First-principles data

According to HISS, a C vacancy defect adjacent to a C vacancy defect in 4H-silicon carbide (P63mc, hexagonal) (on the quasi-cubic site of C and the quasi-cubic site of C, net spin 0 μB at charge 0 and 1 μB at charge -1) (remark: this method missed its lab check) has an acceptor level (-1/0) above Ev of 2.73 eV and an acceptor level (-1/0) below Ec of 0.95 eV.

At the r²SCAN ΔSCF on r²SCAN+rVV10 geometries level, an N atom (in C8H25N4Sn; bonded to 2 C and Sn) of reacted Sn(NMe2)4 (turned into C8H25N4Sn (with H from the slab, on Hf and O)) on HfO2(-111) (monoclinic, hydroxylated, 2.3 terminal OH nm⁻² + 2.3 bridging OH nm⁻²) (coverage 0.76 per nm²) (remark: its lab check passed, but had no case like this; other products may be lower) shows a N 1s core-level binding energy (CLBE, from the surface's pre-adsorption vacuum level, aligned to one measured peak) of 403.13 eV.

At the r²SCAN+rVV10 level, the reaction [C2H3O2]* + AlMe3 → Me* + [C2H3O2]AlMe2* (AlMe3 = trimethylaluminium) at a full inhibitor layer of acetic acid (bound by AcOH → C2H3O2* + ½ H2; 7.6 per nm²), less one molecule per cell, on clean Ru(0001) (1.57 nm² cell) (remark: an unconfirmed saddle) shows a partial charge of the reacting Ru atom at the transition state from Bader analysis of 0.08 e, a partial charge of the reacting O atom at the transition state from Bader analysis of -1.23 e, a partial charge of the reacting Al atom at the transition state from Bader analysis of 2.35 e and a partial charge of the reacting C atom at the transition state from Bader analysis of -0.83 e.

At the r²SCAN+rVV10 level, polar orthorhombic (Pca21) ZrO2 with Bi on 12.5% of the cation sites and compensating vacancies on 3.12% of the O sites (stress-free, one quasi-random Zr28Bi4O62 cell, uniform polarization reversal with oxygen crossing the cation planes, through Pbcm) shows a VTS per cation of 34.05 Å3 and a theoretical energy band gap (at the transition state) of 2.71 eV.

According to r²SCAN+rVV10//rev-vdW-DF2, CH3NCH2 on Al-terminated RuAl(100) (remark: the same calculation in rev-vdW-DF2 missed its lab check on binding energies) has a G_ads (harmonic), 10 Pa, 200 °C of -0.22 eV, a G_ads (harmonic), 10 Pa, 300 °C of 0.05 eV and a G_ads (harmonic), 10 Pa, 400 °C of 0.32 eV.

At the B2GP-PLYP-D3(BJ)//ωB97X-D3(BJ) level, gaseous CHF2I (name: difluoroiodomethane) (remark: not checked against measurements) shows an AEA (anion consists of loosely bound fragments) of 1.20 eV.

At the r2SCAN meta-GGA level, an O atom (neighbours Zn at 1.96 Å (which has 4 O), In at 2.04 Å (6 O), In at 2.23 Å (5 O); 2.63 Å from the defect) at interstitial H (charge -1; as H on metal; nearest metals In at 1.8 Å, In at 2.1 Å, Ga at 3.3 Å, Zn at 3.4 Å and In at 3.6 Å) in amorphous phase of In-Ga-Zn-O with 2:2:1 cation stoichiometry (remark: such values missed their lab check; a learned potential made the glass; usually not the lowest form at this charge) shows a ¹⁷O NMR quadrupolar coupling parameter C_Q of 5.83 MHz and an electric field gradient asymmetry parameter of 0.65.

According to HSE06 (partly with r²SCAN force constants) + T-matrix and Boltzmann transport, Li on Ge's site in diamond-cubic Ge (Fd-3m) (charge -1, 2 unpaired electrons, no free-carrier scattering, 1e20 defects/cm³) (remark: the same calculation in r2SCAN missed its lab check on dopants that give free carriers; leaves out scattering by the defect's spin or reorientation; rough, as its electronic state depends on the k-points; rough, as an atom is too loosely held to be harmonic) has an average inverse relaxation time for phonon-defect scattering at 0.5 THz (mass term only) of 0.0083 ns⁻¹, an average inverse relaxation time for phonon-defect scattering at 1 THz (mass term only) of 0.13 ns⁻¹, an average inverse relaxation time for phonon-defect scattering at 1.5 THz (mass term only) of 0.73 ns⁻¹, an average inverse relaxation time for phonon-defect scattering at 2 THz (mass term only) of 4.1 ns⁻¹, an average inverse relaxation time for phonon-defect scattering at 3 THz (mass term only) of 29 ns⁻¹ and an average inverse relaxation time for phonon-defect scattering at 4 THz (mass term only) of 56 ns⁻¹.

At the HSE06 on r²SCAN geometries level, an In atom (neighbours O at 2.10, 2.10, 2.15, 2.24, 2.25 and 2.32 Å; nearest metal Ga at 2.92 Å; 4.6 Å from the defect) at interstitial H (charge 0; as H on metal; nearest metals Ga at 2.2 Å, In at 2.8 Å, Ga at 2.8 Å, Ga at 3.0 Å and Ga at 3.1 Å) in a-In-Ga-O (cation ratio In:Ga = 1:5) (remark: a learned potential made the glass; the structure isn't a minimum in HSE06; this method's Ga and In couplings were 30 to 70% too small in two measured radicals; the isotropic part lacks core polarization; this form is never the stable one in HSE06) shows a ¹¹⁵In hyperfine tensor average (Axx + Ayy + Azz)/3 of 29.1 MHz, a ¹¹⁵In A-tensor principal value (smallest by absolute value) of 27.1 MHz, a ¹¹⁵In A-tensor principal value (middle by absolute value) of 27.2 MHz and a largest-magnitude eigenvalue of the In-115 hyperfine matrix of 33.0 MHz.

According to DFT (PBEsol), the band of the wag of NH2 bonded to Al (one mode per cell) at the reacting site after the step N-H* + Hf(NMe2)4 → N-Hf(NMe2)3* + HNMe2 on AlN(10-10), with one NH2 on each top Al and one H on each top N (0.9 nm² cell) (remark: not checked against measurements; the product may have lower forms; less sure, as it couples to atoms that were held; rough, from few k-points) has an absolute IR intensity A per cell (E ∥ surface, both directions summed) of 160 km/mol.

At the DFT (PBEsol) level, (Sc, Li) co-doped anatase TiO2 (1 Sc_Ti + 1 Li_i in 8 f.u.) (lowest arrangement found, stress-free, space group P1, the ideal anatase cell's axes a ≤ b, single domain at 0 K and fixed strain) (remark: the same calculation in r2SCAN+rVV10 missed its lab check; functionals disagree over twofold along one direction; functionals give different space groups; the cell is polar, so this may be a frozen ferroelectric's response) shows a lowest principal value of the static dielectric constant κ of 25.3, a middle eigenvalue of the static dielectric tensor of 75.9 and a highest principal value of the static permittivity tensor of 118.

According to r²SCAN-D4/SMD//B3LYP-D4, Si–Si bond scission in SiH2(OH)-Si(SiH3)(GeH3)2 (SiGe cluster model) by aqueous F⁻ (3 further explicit waters, etchant at 1 mol/L, associative path) (remark: this method missed its lab check) has a free energy of the product complex with respect to the isolated reactants at 25 °C of -47.4 kJ/mol.

According to rev-vdW-DF2//r²SCAN+rVV10, the reaction Ga(C2H5)* + F* + Zn(C2H5)2(g) → Ga(C2H5)2* + ZnF(C2H5)(g) at a top Ga atom (originally bonded to 3 F and 2 O) on fluorinated β-Ga2O3 (010) surface with an F coverage of 11.6 nm⁻² (1.37 nm² cell) (remark: not checked against measurements; a state may be metastable; the surface is metastable, as it has a lower form) has a ΔE_uptake of the ligand of 0.60 eV.

At the B2GP-PLYP-D3(BJ)//ωB97X-D3(BJ) level, HfF3⁻ formation through loss of neutral NH3 in DEA to gaseous HfF3(NH3) (remark: not checked against measurements) shows a 0 K thermochemical limit for the reaction of -0.31 eV.

According to scalar-relativistic r²SCAN, the chromium–strontium neutral-atom pair in isolation (lowest electronic state found, relative to the separate atoms) (remark: not checked against measurements) has an interaction energy ΔE_int at 0.25 Å of 9488.4 eV, an interaction energy ΔE_int at 0.3 Å of 6275.6 eV, an interaction energy ΔE_int at 0.35 Å of 4245.2 eV, an interaction energy ΔE_int at 0.4 Å of 2911.7 eV, an interaction energy ΔE_int at 0.45 Å of 2075.5 eV and an interaction energy ΔE_int at 0.5 Å of 1527.6 eV.

At the rev-vdW-DF2//r²SCAN+rVV10 level, the etch step (*Ge)2(*GeF)SiF → the surface without it + SiF2(g) (SiF2 leaving, with its neighbour's F; Ge in place of three of the site's Si neighbours) on dimer-reconstructed Si(100)-(2×1) surface with each dimer atom capped by one F (1.18 nm² cell) (remark: r2SCAN+rVV10 missed its lab check on desorption; for the first to leave a perfect terrace) shows a net reaction energy after product desorption of 2.30 eV.